Simulation summary

Crystal	Space group	Case	Functional	Result
AlB7P8	Imm2, no. 44	-	PBE+D3(BJ)	a-axis length 3.274 Å; cell length b 27.69 Å; unit cell dimension c 5.762 Å; density ρ 2.228 g/cm³; mean nearest-neighbor separation 1.882 Å
CsCl-type IrAl	-	-	GGA-PBEsol	cell volume per atom 13 Å^3/atom
Cd3Zn2Se5	R3m, no. 160	+1% biaxial strain in the (11-20) plane	GGA-PBEsol	effective mass of electrons 0.06 mₑ
K2Hg2AsSb	P-6m2	-	MACE-MPA-0+D3(BJ) (machine-learned potential)	wavenumber of the lowest-lying optical phonon at the Brillouin zone centre (negative if imaginary) -26.92 cm⁻¹
MnCoPdNi	Pmm2, no. 25	+4.5% biaxial strain in the (001) plane	MACE-MPA-0 (machine-learned potential)	cell volume per atom 14 Å^3/atom
Pb4Ti2Sb2O13	Imm2, no. 44	+1.5% biaxial strain in the (100) plane	DFT-LDA	effective mass of electrons 0.30 mₑ
Y2Sc2InN5	C2/m, no. 12	-	DFT-LDA	cell volume per atom 12 Å^3/atom
In2PAs	P3m1	+3% biaxial strain in the (0001) plane, other dimensions held	PET-OMat-S+D3(BJ) (machine-learned potential)	wavenumber of the lowest-lying optical phonon at the Brillouin zone centre (negative if imaginary) 30.12 cm⁻¹